Calculated properties

With LAK on r2SCAN geometries, we obtain for a Zn atom (bonded to 4 O; 3.63 Å from the defect) at an O vacancy (charge +2; the missing O was bonded to 2 In and 2 Zn; nearest metals In at 2.2 Å, Zn at 2.5 Å, Zn at 2.5 Å, Zn at 2.9 Å and Zn at 3.2 Å) in amorphous InGaZnO_x (In/Ga/Zn molar ratio 5/1/6) (remark: such values missed their lab check; a learned potential made the glass; includes a lasting rearrangement of the glass) a ⁶⁷Zn NQCC (C_Q) of -20.2 MHz. Calculations on a Zn atom (bonded to 5 O at 1.95 to 2.46 Å) in non-crystalline In-Zn oxide of metal composition In:Zn = 1:2 (defect-free, quenched sample 3) with r2SCAN with semicore states (remark: such values missed their lab check; a learned potential made the glass) yield a ⁶⁷Zn NQCC (C_Q) of 30.6 MHz. With LAK on r2SCAN geometries, we obtain for a Zn atom (bonded to 3 O; 2.45 Å from the defect) at interstitial H (charge -1; as a hydroxyl; nearest metals Zn at 2.5 Å, In at 2.5 Å, Zn at 2.5 Å, In at 2.6 Å and Zn at 2.6 Å) in amorphous InGaZnO4 (cooled at 3 K/ps) (remark: such values missed their lab check; a learned potential made the glass; it may ionize in a larger cell; metals trap two of the electrons, and in HSE06 such forms are almost never as stable as charge +1; includes a lasting rearrangement of the glass) a ⁶⁷Zn NQCC (C_Q) of 20.6 MHz. Calculations on a Zn atom (bonded to 5 O; 2.44 Å from the defect) at interstitial H (charge +1; as a hydroxyl; nearest metals Zn at 2.4 Å, Zn at 2.5 Å, Zn at 2.5 Å, In at 2.8 Å and Zn at 2.9 Å) in amorphous In-Zn oxide (In:Zn = 2:1) with HSE06 on r2SCAN geometries (remark: such values missed their lab check; a learned potential made the glass) yield a ⁶⁷Zn NQCC (C_Q) of 19.2 MHz. Calculations on a Zn atom (bonded to 4 O at 1.92 to 2.08 Å) in non-crystalline Ga-Zn oxide of metal composition Ga:Zn = 1:5 (defect-free, quenched sample 7) with r2SCAN with semicore states (remark: such values missed their lab check; a learned potential made the glass) yield a ⁶⁷Zn NQCC (C_Q) of -23.4 MHz. Calculations on a Zn atom (neighbours O at 1.92, 1.94 and 2.01 Å; H at 1.70 Å; nearest metal Zn at 2.70 Å; 1.7 Å from the defect) at an O vacancy holding one H (charge +1; as H on metal; the missing O was bonded to 2 In and 2 Zn; nearest metals Zn at 1.9 Å, Zn at 2.2 Å, In at 2.4 Å, In at 2.4 Å and Zn at 3.1 Å) in non-crystalline In-Zn oxide of metal composition In:Zn = 1:3 with r2SCAN meta-GGA (remark: such values missed their lab check; a learned potential made the glass) yield a ⁶⁷Zn NQCC (C_Q) of -11.2 MHz and an asymmetry η_Q of the quadrupole coupling tensor of 0.48. With HSE06 on r2SCAN geometries, we obtain for a Zn atom (neighbours O at 1.90, 1.99, 2.03 and 2.06 Å; nearest metal Zn at 2.68 Å; 2.35 Å from the defect) at interstitial H (charge +1; as a hydroxyl; nearest metals Zn at 2.3 Å, Zn at 2.4 Å, In at 2.5 Å, In at 2.7 Å and Zn at 2.9 Å) in non-crystalline In-Zn oxide of metal composition In:Zn = 1:5 (remark: such values missed their lab check; a learned potential made the glass) a ⁶⁷Zn NQCC (C_Q) of -26.7 MHz and an asymmetry η_Q of the quadrupole coupling tensor of 0.46. Calculations on a Zn atom (bonded to 4 O; 1.96 Å from the defect) at an O vacancy with one H 3.9 Å away (charge +1; as H on metal; the missing O was bonded to 1 In and 3 Zn; the metals nearest to the vacant site are Zn at 2.0 Å, Zn at 2.1 Å, Zn at 2.4 Å, In at 2.5 Å and In at 3.0 Å) in amorphous InGaZnO_x (In/Ga/Zn molar ratio 3/1/1) with LAK on r2SCAN geometries (remark: such values missed their lab check; a learned potential made the glass) yield a ⁶⁷Zn NQCC (C_Q) of 28.0 MHz. Calculations on a Zn atom (bonded to 4 O; to 3 O without the defect; 3.58 Å from the defect) at an O vacancy (charge +2; the missing O was bonded to 2 Ga and 1 Zn; nearest metals Zn at 2.0 Å, Ga at 2.2 Å, Ga at 2.9 Å, Zn at 3.3 Å and Ga at 3.5 Å) in non-crystalline Ga-Zn oxide of metal composition Ga:Zn = 1:1 with LAK on r2SCAN geometries (remark: such values missed their lab check; a learned potential made the glass) yield a ⁶⁷Zn NQCC (C_Q) of 43.4 MHz. Calculations on a Zn atom (bonded to 4 O; 3.30 Å from the defect) at interstitial H (charge +1; as a hydroxyl; nearest metals Ga at 2.3 Å, Ga at 2.6 Å, Ga at 2.7 Å, Ga at 3.1 Å and Ga at 3.3 Å) in amorphous Ga-Zn oxide (Ga:Zn = 2:1) with LAK on r2SCAN geometries (remark: such values missed their lab check; a learned potential made the glass; includes a lasting rearrangement of the glass) yield a ⁶⁷Zn NQCC (C_Q) of -20.1 MHz. With r2SCAN with semicore states, we obtain for a Zn atom (bonded to 4 O at 1.95 to 2.02 Å) in amorphous In-Ga-Zn oxide (In:Ga:Zn = 2:1:3) (defect-free, quenched sample 4) (remark: such values missed their lab check; a learned potential made the glass) a ⁶⁷Zn NQCC (C_Q) of 13.4 MHz. Calculations on a Zn atom (bonded to 4 O and 1 H; to 4 O without the defect; 1.96 Å from the defect) at an O vacancy holding one H (charge +1; as H on metal; the missing O was bonded to 2 In, 1 Ga and 1 Zn; nearest metals Ga at 1.9 Å, Zn at 2.1 Å, In at 2.3 Å, In at 2.7 Å and In at 3.2 Å) in amorphous InGaZnO_x (In/Ga/Zn molar ratio 3/2/1) with r2SCAN meta-GGA (remark: such values missed their lab check; a learned potential made the glass) yield a ⁶⁷Zn NQCC (C_Q) of 20.6 MHz and an asymmetry η_Q of the quadrupole coupling tensor of 0.58.